Calculated properties

According to LDA, diamond cubic elemental silicon in Fd-3m has a longitudinal speed of sound in a polycrystal of 8.797 km/s, a transverse speed of sound in a polycrystal of 5.253 km/s and an elastic Debye temperature of 642.4 K. Experimentally, Si (Fd-3m) has a longitudinal speed of sound of 8.95 km/s (298 K, isotropic average from elastic moduli), a transverse speed of sound of 5.32 km/s (298 K, quasi-isotropic) and a Debye temperature of 640 K.
At the PBE level, Na4Au2SbAs in Amm2 shows a longitudinal speed of sound in a polycrystal of 2.831 km/s, a transverse speed of sound in a polycrystal of 1.548 km/s and an elastic Debye temperature of 176.0 K.